DFT results

crystal  system  theory  remark  ⁷¹Ga NMR quadrupolar coupling parameter C_Q [MHz]  asymmetry parameter of the nuclear quadrupole interaction
amorphous InGaZnO4 (cooled at 270 K/ps)  Ga atom (bonded to 4 O; 3.49 Å from the defect) at interstitial H (charge -1; as H on metal; nearest metals Zn at 1.7 Å, In at 1.8 Å, Zn at 2.9 Å, Ga at 3.2 Å and In at 3.4 Å)  r2SCAN  such values missed their lab check; a learned potential made the glass; usually not the lowest form at this charge; includes a lasting rearrangement of the glass; the sign means little, as η is near 1  10.5  0.97